| formula | symmetry | case | theory | remark | result | measured |
|---|---|---|---|---|---|---|
| Mg-Ga compound Mg2Ga5 | I4/mmm | neutral antisite Ga on the Mg sublattice (GaMg), 28-atom supercell | optPBE-vdW | doubtful | average DOS within approximately ±0.4 eV of the Fermi level 0.289 states/eV per atom | - |
| Ag4Cu3Al | R3m | Pd substituting for Ag (site 1 of 4), 1 in 16 | vdW-DF3-opt1 | - | average DOS within approximately ±0.4 eV of the Fermi level 0.284 states/eV per atom | - |
| S4SnTe | C2/m | 2D sheet, 2 ML | r2SCAN+D3(BJ)-ATM+SOC | - | EA 5.09 eV | - |
| K2NiF4-type O4RuSr2 | - | substitutional Y on the Sr site (YSr), 1 in every 10 substituted | r2SCAN meta-GGA | - | a-axis length 3.863 Å; unit-cell parameter c 12.65 Å; average bond length at the dopant site (9 nearest neighbors) 2.546 Å; lattice volume change on a per-atom basis -0.552 % | - |
| strontium copper indium sulfide (SrCuInS3) | Cmcm | substitutional As on the S site (AsS) (6-fold site), 1 in every 18 substituted | HSE06 hybrid DFT | doubtful: a hybrid seldom loses a moment, so this one has probably kept a false state from its start | theoretical widest gap in the density of states around E_F 1.029 eV; theoretical energy gap between occupied and unoccupied states 0.000 eV; total spin magnetic moment of the cell 0.000 Bohr magnetons; maximum local spin moment 0.000 Bohr magnetons | - |
| Ru3Ir2Co | P-3m1 | (10-10) surface, 4.6 Å film | BEEF-vdW | - | vacuum work function 5.05 eV | - |
| (11-20) ClH2Y surface | P6/mmm | d_slab = 15.2 Å | DFT-LDA | doubtful: it includes the strain energy of another functional's geometry | surface energy 0.69 J/m^2 | - |
| Ge2O3 | - | substitutional Se on the O site (SeO) in a sheet, 1 in every 18 substituted | HSEsol | - | theoretical widest gap in the density of states around E_F 4.199 eV; theoretical energy gap between occupied and unoccupied states 4.199 eV | - |
| Co2AlSi2 | P-3m1 | Ni substituting for Co, 1 in 18 | r2SCAN meta-GGA | - | a-axis length 3.897 Å; unit-cell parameter c 4.582 Å; average bond length at the dopant site (11 nearest neighbors) 2.474 Å; lattice volume change on a per-atom basis 0.164 % | - |
| Ta-Mo-Cu-Al compound TaMoCuAl8 | Cm | neutral Al-site vacancy (VAl) (next to 8 Al, 2 Cu and 2 Ta), 33-site supercell, all Δμ = 0 relative to the elemental phases | r2SCAN meta-GGA | - | formation energy 1.64 eV | - |
| Ni-Sn compound Ni3Sn4 | R-3m | - | BEEF-vdW | doubtful: it includes the strain energy of another functional's geometry | ΔH_f -0.16 eV/atom | Ni3Sn4 (C2/m): formation enthalpy -168 kJ/mol (298 K) |
| MoReSn2S8 | P1 | Ge substituting for Sn (site 1 of 2), 1 in 6 | HSE06 hybrid DFT | - | average DOS within approximately ±0.4 eV of the Fermi level 0.194 states/eV per atom | - |